## SiAlCaOxNy glass (Si:Al:Ca = 62:22:16, O:N = 54:46)
r2SCAN+rVV10 results
remark: a learned potential made the glass
mass per unit volume: 2.943 g/cc
Young's modulus: 153 GPa
average number of nearest neighbors per cation: 4.49
average bond distance: 1.905 Å
formation energy: -2.18 eV per atom